We ran optB88-vdW//rev-vdW-DF2 on the reaction Mo(CH3C(O)CC(CH3)O)(acac)* → Mo(acac)* + CH3C(O)CC(CH3)O* on Mo(110) precovered with 11.4 O per nm² (1.75 nm² cell, acac: acetylacetonate) (remark: the same calculation in rev-vdW-DF2 missed its lab check on clean surfaces' barriers; the layer rearranges into a higher form than its reference, and a lower one may exist; an adsorbed state may be short-lived; the layer has a lower arrangement that the search missed; the barrier may be too low, as DFT didn't follow the whole path) and found that its activation energy (Ea) relative to the adsorbed reactant state is 1.31 eV.

We ran optB88-vdW//rev-vdW-DF2 on the splitting of CH2C(C)CH2* into CH2CC* and CH2* on the Ni2Al3(10-11) surface with aluminum as the outermost layer (remark: the same calculation in rev-vdW-DF2 missed its lab check) and found that its activation energy (Ea) relative to the adsorbed reactant state is 1.52 eV.

We ran rev-vdW-DF2 on the reaction Ta(CH3)3Cl* → Ta(CH3)2Cl* + CH3* on Al-terminated Al3Ta(110) precovered with 2.9 C2H5 per nm² (1.4 nm² surface supercell) (remark: this method missed its lab check on clean surfaces' barriers; the saddle has no imaginary mode on a rigid slab) and found that its activation energy (Ea) relative to the adsorbed reactant state is 0.98 eV and its reverse activation energy relative to the separately adsorbed products is 0.96 eV.

When the reaction HI* → H* + I* on Ru(0001) precovered with 1.3 dmbd per nm² (1.59 nm² cell, dmbd: 2,3-dimethylbutadiene) is calculated with RPBE//rev-vdW-DF2, the activation energy (Ea) relative to the adsorbed reactant state is 0.23 eV and the reverse activation energy relative to the separately adsorbed products is 2.51 eV.

We ran optB88-vdW//rev-vdW-DF2 on SiCl4* → SiCl3* + Cl* on the Si-terminated tetragonal MoSi2(112) surface with 8.1 CO/nm² preadsorbed (1.24 nm² surface supercell) (remark: the same calculation in rev-vdW-DF2 missed its lab check on clean surfaces' barriers; the surface itself rearranges; the layer rearranges into a lower form than its reference; an adsorbed state may be short-lived; the layer has a lower arrangement that the search missed; counts from the reactant's rearranged layer; the top may be too high, as its layer is in a higher form than the reactant's; may include a further rebuilding of the surface) and found that its activation energy (Ea) relative to the adsorbed reactant state is 1.10 eV.

When IrF6* → IrF5* + F* on Al/Ir-terminated IrAl(110) with 3.9 preadsorbed C2H5 per nm² (1.02 nm² surface supercell) is calculated with rev-vdW-DF2 (remark: this method missed its lab check on clean surfaces' barriers), the activation energy (Ea) relative to the adsorbed reactant state is 0.03 eV and the transition-state energy relative to the gas-phase reactant is -4.75 eV.

We ran r2SCAN+rVV10//rev-vdW-DF2 on ring cleavage of surface-bound cyclo[CCCHCHCHCH] to give the open-chain species CCHCHCHCHC* on Ir(100) (remark: the same calculation in rev-vdW-DF2 missed its lab check) and found that its activation energy (Ea) relative to the adsorbed reactant state is 1.63 eV.

When the reaction Cu(cod)* → Cu(cyclo[CCH2CH2CHCHCH2CH2CH])* + H* on Al/Cu-terminated θ-CuAl2(101) (cod: 1,5-cyclooctadiene) is calculated with optB88-vdW//rev-vdW-DF2 (remark: the same calculation in rev-vdW-DF2 missed its lab check), the activation energy (Ea) relative to the adsorbed reactant state is 1.20 eV.